Simulation summary

According to r²SCAN+rVV10, TaNbV2Se10 (space group Cm) (remark: doubtful: it includes the strain energy of another functional's geometry) has an energy of mixing from TaVSe5 and NbVSe5 in the Pm structure of -0.359 meV/atom.